Computed values

According to DFT-r2SCAN, monoclinic Sr2LaNbO6 (No. 12) has a mean distance d_avg of the 5 nearest atoms from the Sr site of 2.569 Å.